Crystal  Space group  Method  Enthalpy of formation [eV per atom]
NaSrPd4  Cmmm  LDA  -0.33